[GGA-PBEsol] TaS2, 2D slab: average nearest-neighbor distance = 2.457 Å, vertical distance between the top and bottom atoms = 3.064 Å, a-axis lattice constant = 3.328 Å, average Ta-site bond length (6 nearest neighbors) = 2.457 Å
[MEAM (force field)] MnFe2Ni9 (P-3m1), +3% biaxial strain in the (0001) plane: energy difference ΔE with respect to the unstrained lattice = 19.22 meV/atom, average in-plane stress (tensile positive) = 8.448 GPa